DFT results

r²SCAN with half a core hole gives an O atom (neighbours Zn at 1.92 Å (which has 4 O), Zn at 2.08 Å (4 O), In at 2.16 Å (5 O), In at 2.28 Å (5 O); 3.24 Å from the defect) at an O vacancy (charge +2; the missing O was bonded to 1 In, 1 Ga and 1 Zn; nearest metals In at 2.6 Å, Zn at 2.7 Å, Zn at 2.8 Å, Ga at 2.9 Å and In at 3.1 Å) in melt-quenched amorphous InGaZnO4 (quench rate 270 K/ps) (remark: such values missed their lab check; a learned potential made the glass; includes a lasting rearrangement of the glass) an O K-edge onset energy relative to that of the same atom in the defect-free cell of 0.44 eV and an O K-edge absorption centroid shift relative to the same atom without the defect of -0.10 eV. r²SCAN with a full core hole gives an O atom (neighbours In at 2.07 Å (which has 5 O), In at 2.10 Å (5 O), In at 2.13 Å (5 O); 2.63 Å from the defect) at an O vacancy (charge 0; the missing O was bonded to 3 In and 1 Zn; nearest metals In at 1.6 Å, In at 2.1 Å, In at 2.4 Å, Zn at 2.7 Å and In at 3.7 Å) in amorphous indium zinc oxide with an atomic In:Zn ratio of 2:1 (remark: such values missed their lab check; a learned potential made the glass; it may ionize in a larger cell) an O K-edge onset energy relative to that of the same atom in the defect-free cell of 0.01 eV and an O K-edge absorption centroid shift relative to the same atom without the defect of 0.12 eV. LAK with a full core hole on r²SCAN geometries gives an O atom (of a hydroxyl; neighbours Zn at 1.96 Å (which has 4 O), In at 2.21 Å (6 O), In at 2.39 Å (6 O); H at 1.009 Å; 1.01 Å from the defect) at interstitial H (charge +1; as a hydroxyl; nearest metals Zn at 2.4 Å, In at 2.6 Å, In at 2.7 Å, In at 2.8 Å and Zn at 2.8 Å) in amorphous indium zinc oxide with an atomic In:Zn ratio of 5:1 (remark: such values missed their lab check; a learned potential made the glass) an O K-edge onset energy relative to that of the same atom in the defect-free cell of 2.36 eV and an O K-edge absorption centroid shift relative to the same atom without the defect of 1.32 eV. r²SCAN with half a core hole gives an O atom (neighbours Ga at 1.87 Å (which has 4 O), Zn at 1.96 Å (4 O), Zn at 2.02 Å (3 O), Zn at 2.26 Å (4 O); 2.62 Å from the defect) at an O vacancy (charge 0; the missing O was bonded to 1 Ga and 2 Zn; nearest metals Ga at 1.5 Å, Zn at 1.5 Å, Zn at 1.8 Å, Ga at 3.1 Å and Zn at 3.2 Å) in amorphous gallium zinc oxide with an atomic Ga:Zn ratio of 1:5 (remark: such values missed their lab check; a learned potential made the glass) an O K-edge onset energy relative to that of the same atom in the defect-free cell of -0.20 eV and an O K-edge absorption centroid shift relative to the same atom without the defect of -0.18 eV.